First-principles data

compound, space group, system, method, remark, result
amorphous Ga-Zn-O with Ga:Zn = 2:1, -, "Ga atom (bonded to 4 O; to 5 O without the defect; 2.18 Å from the defect) at an O vacancy holding one H (charge +1; as H on metal; the missing O was bonded to 2 Ga and 2 Zn; nearest metals Ga at 1.7 Å, Ga at 2.2 Å, Zn at 2.5 Å, Zn at 2.5 Å and Zn at 2.9 Å)", DFT (r2SCAN), "not checked against measurements; a learned potential made the glass; without the cell's charged background, about 0.2 eV higher per unit of positive charge; with the core hole its sign may differ", initial-state Ga 1s binding-energy shift (relative to its element's mean in the defect-free film) 0.69 eV; initial-state Ga 1s binding-energy shift (relative to the same atom without the defect) 0.61 eV
quartz (SiO₂), "P3₂21, trigonal", "Al replacing Si adjacent to Hf replacing Si (Al_Si–Hf_Si), charge 0, spin 1/2, about C1 symmetry, nucleus: Si with 4 O at 1.60 to 1.62 Å, 3.48 Å from the atom with the most spin", DD-PBE0 on HSE06 geometries, "HSE06, which gave the structure, may spread the hole too far", net spin on the atom (in its Voronoi cell) -0.001 electrons
Rh at one Si site 2.7 Å deep in the Si-terminated hexagonal MoSi₂(10-11) slab, -, -, r2SCAN+rVV10 on rescaled rev-vdW-DF2 geometries, the same calculation in rev-vdW-DF2 missed its lab check on pure metals, "substitution energy (Rh taken from solid Rh, Si returned to solid Si) 0.97 eV; segregation energy (from the like site 4.5 Å deep, negative if this site is favored) -0.59 eV"
GeS₂ with an amorphous structure, -, "one CH4 molecule, at one cell's bottleneck, centred 2.38 Å from the nearest atom of the undisturbed glass, closest contact H to S 2.37 Å", PBE0-D3(BJ) on r2SCAN+rVV10 geometries, "not checked against measurements; a learned potential made the glass; the top is approximate, as no saddle converged", "barrier to permeation (highest point of the easiest path through the glass, relative to the free gas) 0.74 eV; barrier to diffusion (highest point of the easiest path through the glass, relative to the lowest site) 0.98 eV"